{"compound": "hydrogen-covered silicon (110)", "system": "band of the bend of GeH bonded to three Si (2 modes per cell) at the reacting site before the step H* + H* → H2(g) (at two bonded surface atoms (Si-H and Ge-H)), slab model with a cell area of 1.3 nm²", "method": "GGA-PBEsol", "intensity-weighted band center in the harmonic approximation [cm^-1]": 553}
{"compound": "amorphous SiO2 surface model (OH coverage = 4.1 nm⁻²)", "system": "band of the O-H stretch of OH bonded to Si (2 modes per cell) at the reacting site before the step O-H* + SiCl4 → O-SiCl3* + HCl, slab model with a cell area of 1.5 nm²", "method": "GGA-PBEsol", "remark": "such values missed their lab check in r2SCAN+rVV10; one small patch, and a learned potential made the glass", "intensity-weighted band center in the harmonic approximation [cm^-1]": 3742}